Q: What does r2SCAN ΔSCF on r2SCAN+rVV10 geometries give for a C atom (bonded to H and 2 C, and to 3 W of the surface; one of 2 alike) of intact adsorbed MgCp2 on clean (110) surface of tungsten (coverage 0.88 per nm²) (remark: not checked against measurements; partly dissociated, with a bond stretched by over 18%)?
A: The core-level C 1s binding-energy shift (relative to C bonded to H, 2 C and Mg in gaseous MgCp2, after adding the adsorbate-free surface's work function) is -0.37 eV, the initial-state part of the C 1s shift (relative to C bonded to H, 2 C and Mg in gaseous MgCp2, after adding the adsorbate-free surface's work function) is 2.53 eV and the final-state (screening) part of the C 1s shift (relative to C bonded to H, 2 C and Mg in gaseous MgCp2, after adding the adsorbate-free surface's work function) is -2.90 eV.